ScNi4Al [P4/mmm] / r2SCAN meta-GGA / bulk modulus B 165 GPa
Li$_5$Fe$_3$O$_8$ [F222, no. 22] / r2SCAN+U / crystal density 3.94 g/cm³ / energy relative to the most stable decomposition products 13 meV atom⁻¹
RbAgSiP2 [Cccm] / r2SCAN meta-GGA / magnetic moment 0.0 μ_B/atom
Th2Os3Ir3Si4 [P6/mmm], no spin / r2SCAN meta-GGA / mean atomic volume 17 Å^3/atom
KSnCl$_3$ [Pnma, no. 62] / r2SCAN+rVV10 / mean atomic volume 28 Å^3/atom
Fe$_5$Se$_6$ [C222, no. 21] / r2SCAN meta-GGA / mean atomic volume 24 Å^3/atom
MgS2O7 [P21] / DFT (PBE) / mean atomic volume 14 Å^3/atom
Li$_2$TcCl$_6$ [R$\bar{3}$, no. 148] / r2SCAN meta-GGA / Cl Bader charge -0.59 e
NaCdAs [Pnma, no. 62] / DFT (PBE) / formation energy -0.4 eV atom⁻¹
CoGa$_3$O$_6$ [P$\bar{1}$, no. 2] / r2SCAN+U / formation energy -1.9 eV atom⁻¹
LiRhRuI$_6$ [Fdd2, no. 43] / r2SCAN+rVV10 / magnetic moment 0.0 μ_B/atom
LaCo3Si2 [Imma] / r2SCAN meta-GGA / crystal density 7.30 g/cm³ / energy relative to the most stable decomposition products 37 meV atom⁻¹ / energy of cohesion 5.08 eV atom⁻¹ / DOS at the Fermi level 0.24 per eV per atom
CsTlF$_3$ [Fm$\bar{3}$m, no. 225] / r2SCAN meta-GGA / mean atomic volume 22 Å^3/atom
TiCoRhSi [F-43m] / r2SCAN+rVV10 / formation energy -0.8 eV atom⁻¹
TmAg4Zn [No. 160] / r2SCAN meta-GGA / energy relative to the most stable decomposition products 17 meV atom⁻¹ / DOS at the Fermi level 0.38 per eV per atom
La2Ge2Bi [P4/mbm] / r2SCAN meta-GGA / magnetic moment 0.0 μ_B/atom
CaLa$_2$MgAl$_2$ [C2/m, no. 12] / r2SCAN meta-GGA / magnetic moment 0.0 μ_B/atom
Ce$_3$Co$_5$Ni [Imma, no. 74] / DFT (PBE) / mean atomic volume 15 Å^3/atom
TlNbWO$_6$ [Ima2, no. 46] / an optimally tuned hybrid (PBE-based, with a spin-orbit correction) / calculated energy difference ΔE$_g$ between the smallest direct and fundamental band gaps using the optimally tuned (OT) hybrid 0.01 eV
Ca$_4$LaSbTe$_4$ [Cmmm, no. 65] / r2SCAN meta-GGA / magnetic moment 0.0 μ_B/atom
Li$_2$Mg$_4$GeAs$_2$ [P3m1, no. 156] / r2SCAN meta-GGA / formation energy -0.7 eV atom⁻¹
Sm$_2$MnRu$_2$RhSi$_4$ [C222, no. 21], double counting: fixed, kelvin: 600 / PBEsol+DMFT at 600 K with a fixed double counting, paramagnetic (remark: 4f levels left out; 4f moments left out) / DMFT bandgap E$_g$ in the PM phase 0.0 eV / long-lived local magnetic moment (DMFT) 2.4 Bohr magnetons / DMFT instantaneous local magnetic moment 2.88 Bohr magnetons
Ca$_2$NiO$_2$Br$_2$ [I4/mmm, no. 139] / r2SCAN+rVV10 / crystal density 4.38 g/cm³ / energy of cohesion 4.82 eV atom⁻¹
CaPt$_2$O$_4$ [P4$_2$/mmc, no. 131] / the learned potential PET-OMATPES (at r2SCAN+rVV10's structures) / MLIP formation energy -1.367 eV atom⁻¹ / energy in excess of the mixture or the other attempt from a machine-learned interatomic potential 117 meV atom⁻¹ / machine-learned force field (MLFF) pressure in the DFT-optimised unit cell 3 GPa